Formula  Symmetry  System  Method  Remark  Result  measured
CrSe2  -  two-dimensional crystal  LDA  -  work function Φ 5.7 eV  -
GaAlAs2  P-4m2  -  PBE+SOC  -  theoretical bandgap energy 1.1 eV  -
YScO3  Pm-3m  -  PBE  -  density 4.655 g cm⁻³; average nearest-neighbor distance 2.175 angstrom; lattice parameter a 4.018 angstrom; shortest Sc–X distance (X any atom) 2.009 angstrom  YScO3 (perovskite, Pnma): density 4.931 g/cm³ (from unit-cell volume)
SrTi2HfO6  R32  -  MACE-MPA-0 (machine-learned potential)  -  softest optical mode frequency at q = 0 (negative if unstable) -186.0 1/cm  -
YCoO3  R-3c  -  PBEsol  doubtful: the gap is so narrow that the bands may be inverted  effective mass of electrons 4.06 m_e  -
InBSb2  P-4m2  -2% biaxial strain in the (001) plane  PBE  -  perpendicular strain ε⊥ along the (001) normal 1.620 %  -
Cu6SeO5  Cm  -  rSCAN  -  volume 12 Å^3/atom  -
Mg4S2SeTe  P3m1  -  SCAN  -  hole eff. mass (directional harmonic avg.) 0.497 m_e  -
Sc5N4P  C2/m  -1.5% uniaxial strain along [010], other dimensions held  PBE  -  N(E) within ~0.2 eV of EF 0.086 states/eV per atom; energy difference ΔE with respect to the unstrained lattice 3.225 meV atom⁻¹; tension-positive uniaxial stress -5.120 GPa  -
Ti2Zr2MoC5  R3m  +1.5% biaxial strain in the (0001) plane  PBEsol  -  N(E) within ~0.2 eV of EF 0.281 states/eV per atom; energy difference ΔE with respect to the unstrained lattice 8.194 meV atom⁻¹; avg. in-plane stress (+ = tension) 7.631 GPa  -
TiGe  F-43m  -  PBEsol  without LO-TO splitting  highest optical phonon frequency at Γ 253 1/cm  -
ZnSnCl6  R-3  -  r²SCAN+D3(BJ)  doubtful  hole eff. mass (directional harmonic avg.) 1.148 m_e  -
InGa3Al2N6  R3  -  PBEsol  -  theoretical min. direct gap 1.985 eV  -
CdMg3S2Se2  P3m1  at 8 GPa  HSE06@PBE  -  theoretical bandgap energy 2.8 eV  -
HfTiS4  P-3m1  +2.4% uniaxial strain along [0001]  PBE+D3(BJ)  -  mean transverse strain ε_trans -0.097 %  -
Rb2PdF6  Fm-3m  -2% biaxial strain in the (001) plane  PBEsol  without LO-TO splitting  highest optical phonon frequency at Γ 593 1/cm  -